Simulation summary

Cs2(N3)Cl in P4/mmm by r2SCAN -> density 3.50 g/cm³, energy above competing phases 11 meV/atom, cohesive energy 3.70 eV/atom
LiAlF₄ (lithium aluminum tetrafluoride) in Cccm by HSE06 -> theoretical least direct gap 9.82 eV